Ba7TiW8O32 in I-4 | B3LYP | calculated band gap: 3.00 eV
Cr<sub>2</sub>Ga in I4/mmm | r2SCAN | elongation of the equilibrium shape: 1.06 | flatness of the equilibrium shape: 1 | share of the equilibrium shape on its main form of face: 36 % | mean surface energy of the equilibrium shape: 1.73 J/m² | formation energy of a 5 nm particle: 0.110 eV per atom | sphericity of the equilibrium shape: 0.94